[DFT-PBE] Zr3TiN2 [Amm2], (010) surface, 3.8 Å film: work function = 3.52 eV
[DFT-PBE] CoPtSi4(11-20) surface [R-3m, rhombohedral], 3.9 Å slab: work function = 4.72 eV
[DFT-PBEsol] MoSi2-type PdZr2(100) surface [I4/mmm, tetragonal], 8.3 Å slab: work function = 3.68 eV
[DFT-PBEsol] AlTa(010) surface [Cmmm, orthorhombic], 10.5 Å slab: work function = 4.18 eV
[r²SCAN+D3(BJ)] NaTiWO4 [P3m1], sheet, 2 layers (remark: doubtful): work function = 6.79 eV
[DFT-PBEsol] Ru2Y5(001) surface [C2/c, monoclinic], 7.1 Å slab: work function = 3.30 eV
[DFT-PBEsol] CeSn3, film, in (111) orientation,, t ≈ 8 Å, outermost Ce atoms replaced with Y: work function = 4.03 eV
[DFT-PBE] ordered NiGe0.5Si0.5(010) surface [Pmc2_1, orthorhombic], 5.7 Å slab: work function = 4.33 eV
[DFT-PBE] Pt, (111) film, about 9 Å thick, with Ir for the outermost Pt: work function = 5.65 eV
[rev-vdW-DF2] GeSb2SeTe3 [R3m, rhombohedral], atomically thin sheet, 2 layers thick (remark: doubtful): work function = 5.90 eV
[DFT-PBEsol] NiSi(100) surface [Pmmn, orthorhombic], 17.7 Å slab: work function = 4.87 eV; vs experiment: NiSi (Pnma): work function = 4.7 eV
[DFT-PBEsol] NiPtSi2(100) surface [Pmn2_1, orthorhombic], 5.2 Å slab: work function = 4.77 eV
[DFT (LDA)] RuCuAl4 [P4/mmm], (101) surface, 10.0 Å film: work function = 4.29 eV
[DFT-PBEsol] L10 AuPd(110) surface, 12.0 Å slab: work function = 5.42 eV
[PBE+rVV10L] C54 TiSi2 [Fddd], (001) surface, 4.3 Å film: work function = 4.02 eV; vs experiment: TiSi2 (Fddd): work function = 4 eV
[DFT-PBEsol] AgZr2(001) surface [I4/mmm, tetragonal], 17.9 Å slab: work function = 3.85 eV
[rev-vdW-DF2] CMoN2Nb2(11-20) surface [P-6m2, hexagonal], 5.9 Å slab: work function = 4.34 eV
[DFT (LDA)] CoNiSi4(101) surface [P4/mmm, tetragonal], 6.2 Å slab: work function = 5.08 eV
[rev-vdW-DF2] Hf3SSe3Te2 [Cm], sheet, 2 layers: work function = 5.07 eV
[DFT-PBEsol] cubic Sn3Y(111) surface, 5.4 Å slab (remark: doubtful): work function = 3.99 eV
[DFT-PBE] InTl(10-10) surface [R-3m, rhombohedral], 4.0 Å slab: work function = 3.75 eV
[DFT-r2SCAN] PbSiSn2(010) surface [P2_1/m, monoclinic], 6.7 Å slab: work function = 4.62 eV
[DFT (LDA)] alpha-Ti(11-20) surface [P6_3/mmc, hexagonal], 8.8 Å slab: work function = 3.23 eV; vs experiment: Ti (P63/mmc): work function = 4.14 eV (contact potential)
[DFT-PBEsol] HfSeTe, atomically thin sheet: work function = 4.82 eV